First-principles data

compound & case & theory & remark & ionization energy [eV] \\
\hline
hafnium(IV) oxide & 2D sheet, lattice fixed to that of PtO$_2$ & HSE06@PBE & - & 9.4 \\
BiSbS$_3$ & 2D sheet & GGA-PBE & doubtful & 6.0 \\
MoSSe & 2D sheet & r²SCAN & doubtful & 5.7 \\
ordered InTe$_{0.25}$Se$_{0.625}$S$_{0.125}$ & 2D sheet, uniaxial strain ε$_{yy}$ = -1.5%, y in-plane and ⊥ shortest lattice vector & HSE06@PBE & - & 6.2 \\
GaSe & sheet & SCAN & - & 6.0 \\
tin(II) oxide & 2D sheet, lattice fixed to that of PbO & r²SCAN & - & 5.6 \\
GeSe & sheet & r²SCAN & - & 4.6 \\
AgBiCl4 & sheet & LAK & - & 6.9 \\
Tl3Ga3Se4Te2 & sheet & rev-vdW-DF2 & doubtful & 5.9 \\
GaIn$_2$Sb$_3$S$_9$ & 2D sheet & PW91 & doubtful & 5.8 \\
Ge$_2$SbScSe$_5$ & 2D sheet & HSE & doubtful & 4.9 \\
SnBiSbTe4 & sheet & HSE06@PBE & - & 5.1 \\
Pt2SSe3 & sheet, -2% biaxial strain in its plane & GGA-PBEsol & doubtful & 5.5 \\
silver monochloride & 2D sheet & HSE & - & 7.8 \\
GeSb$_2$S$_2$Te$_2$ & 2D sheet, ε$_{biax}$ = +1.6% in plane & rVV10 & doubtful & 6.4 \\
Ge2NBr & sheet & r²SCAN & - & 5.3 \\
GaBiSeTe$_2$ & 2D sheet & DFT-LDA & - & 5.3 \\
aluminium nitride & 2D sheet, ε$_{biax}$ = +1.6% in plane & GGA-PBE & - & 5.3 \\
ordered In$_{0.5}$Ga$_{0.5}$Se & 2D sheet & DFT-LDA & doubtful & 6.1 \\
CdSnSSe & 2D sheet, ε$_{biax}$ = +0.8% in plane & HSE & doubtful & 4.6 \\
GeSc2Se4 & sheet, -0.75% biaxial strain in its plane & rev-vdW-DF2 & doubtful & 5.3 \\
InSbTe$_3$ & 2D sheet & HSE & doubtful & 5.2 \\
ordered In$_{0.5}$Ga$_{0.5}$S & 2D sheet & GGA-PBE & doubtful & 6.5 \\
GeBi$_2$Te$_4$ & 2D sheet, ε$_{xx}$ = +2%, other strain components zero, x ∥ shortest lattice vector & PBE0@PBE & doubtful & 5.2 \\